Computed values

Formula  Symmetry  Case  Method  Remark  Result
Ga3Al5PAs7  Pm  neutral As vacancy (site 7 of 7), 32-atom cell  DD-RSH-CAM  -  calculated max. energy gap near E$_F$ 0.646 eV; calculated energy of the lowest unoccupied state relative to the highest occupied state 0.000 eV
CSeTiZr  P6$_3$mc  silicon on the carbon site (SiC), 1 out of 8  DFT-HSE06  -  density of states N(E) averaged over approximately E$_F$ ± 0.4 eV 0.239 states/eV per atom
FeHf$_4$Pt  P4/mcc  -  DFT-HSE06  doubtful: it includes the strain energy of another functional's geometry  formation energy per atom -0.3 eV atom⁻¹
MoNbTaP₃  Amm2  neutral point defect Ta_Mo, 30-atom cell  DFT-PBEsol  -  density of states N(E) averaged over approximately E$_F$ ± 0.4 eV 0.299 states/eV per atom
Ba$_3$Rh  Cmcm  -  DFT-r2SCAN  -  formation energy per atom -0.2 eV atom⁻¹
CdI$_4$Zn  P$\bar{4}$m2  gallium on the zinc site (GaZn), 1 out of 4  r2SCAN+D3(BJ)  -  cell parameter a 4.297 Å; lattice parameter c 12.76 Å; doped-site bond distance d$_{avg}$, averaged over the 4 nearest neighbours 2.803 Å; volumetric strain based on volume per atom 1.955 %
AlB2-type scandium diboride  P6/mmm  lutetium on the scandium site (LuSc), 1 out of 18  DFT-r2SCAN  -  substitutional energy 0.5 eV
Al$_4$As$_2$PSb  Amm2  nitrogen on the arsenic site (NAs), 1 out of 12  DFT-HSE06  doubtful: it includes the strain energy of another functional's geometry  substitutional energy 0.4 eV
Ag$_2$FeS$_4$Si  Pc  -  GW (G0W0 from HSE06)  -  calculated max. energy gap near E$_F$ 2.620 eV; calculated energy of the lowest unoccupied state relative to the highest occupied state 2.620 eV
TiSi2  P3212  Ta substituting for Ti, 1 in 9  rev-vdW-DF2  -  density of states N(E) averaged over approximately E$_F$ ± 0.4 eV 0.392 states/eV per atom
BaMgO$_5$Y$_2$  Immm  (100) face, 7.5 Å thick  mBEEF  -  EA 1.6 eV
Mg$_4$Pt$_3$  R$\bar{3}$m  nickel on the platinum site (NiPt) (14-fold site), 1 out of 12  MS0  doubtful: it includes the strain energy of another functional's geometry  substitutional energy 1.4 eV
CNb$_2$Ti  P6$_3$/mmc  (10$\bar{1}$0) face, 13.3 Å thick  r2SCAN+SOC  -  work function Φ 3.5 eV
Al$_2$GaInP$_4$  P222$_1$  neutral phosphorus-site vacancy (VP) (next to 2 Al, 1 Ga and 1 In), 32-atom host supercell, chemical potentials taken from the elemental phases  DFT-PBEsol  -  energy of formation 3.2 eV
CHf$_2$Sb  R$\bar{3}$m  (11$\bar{2}$0) face, 8.5 Å thick  DFT-r2SCAN  -  work function Φ 4.1 eV
LaSc$_5$Zn$_4$  -  (101)-oriented film, ca. 10 Å thick, in the ordered crystal's own setting  HISS  -  density of states N(E) averaged over approximately E$_F$ ± 0.2 eV 0.653 states/eV per atom
In7AlN8  P3m1  neutral N vacancy (site 1 of 8), 48-atom cell  DFT-r2SCAN  -  average outward breathing displacement of the defect's nearest neighbours -0.081 Å; maximum change in position of a host atom 0.098 Å
SrZn  -  (001)-oriented film, ca. 12 Å thick, outermost zinc exchanged for cadmium  optPBE-vdW  -  work function Φ 3.1 eV
Cd6SSe3Te2  Cm  neutral Te vacancy (site 2 of 2), 24-atom cell, from the pure elements  r2SCAN+D4  doubtful: it includes the strain energy of another functional's geometry  energy of formation 2.8 eV
Cu3Nb2O8  P-1  Cl substituting for O (site 3 of 4), 6.25% Cl  DFT-PBEsol  not the ground state  density of states N(E) averaged over approximately E$_F$ ± 0.4 eV 0.284 states/eV per atom; spin polarisation in the vicinity of the Fermi level -51.45 %; M$_{tot}$ per cell 4.997 Bohr magnetons; highest spin moment of any atom 0.579 Bohr magnetons
BaPtTi  P4/nmm  nickel on the platinum site (NiPt), 1 out of 8  MS0  doubtful: it includes the strain energy of another functional's geometry  substitutional energy 2.0 eV
Hf9TaNb2O3  P-3m1  -  PBEsol+DMFT  -  largest lasting magnetic moment of any d shell in the paramagnetic regime 0.124 Bohr magnetons; maximum short-time (τ = 0) d-shell moment 1.750 Bohr magnetons; quasiparticle mass enhancement 1.035
Ca$_2$MgS$_3$  Immm  (100) face, 11.6 Å thick  DFT (LDA)  -  EA 3.1 eV
Ag2GeS2Te  Imm2  -  DFT-HSE06  -  calculated bandgap 1.0 eV